Simulation summary

Cu<sub>5</sub>Au (space group Amm2) / r²SCAN / Fermi-level DOS including spin-orbit effects: 0.29 per eV per atom
K<sub>2</sub>MoO<sub>2</sub>(P<sub>2</sub>O<sub>7</sub>) (space group C2/c) / r²SCAN / number of 2p electrons per oxygen atom in filled states: 4.9 / centroid of the occupied O 2p PDOS (E<sub>VBM</sub> = 0): -2.43 eV
K3TaPo4 (space group I-43m) / r2SCAN+rVV10 / electric field gradient asymmetry η at the polonium nucleus: 0.00
KCeS<sub>2</sub> (space group R-3m) / r2SCAN+rVV10 / number of 3p electrons per potassium atom in filled states: 6.0 / centroid of the occupied K 3p PDOS (E<sub>VBM</sub> = 0): -14.46 eV / number of 5d electrons per cerium atom in filled states: 1.7 / number of 4f electrons per cerium atom in filled states: 1.2 / centroid of the occupied Ce 4f PDOS (E<sub>VBM</sub> = 0): -0.33 eV / number of 3p electrons per sulfur atom in filled states: 4.8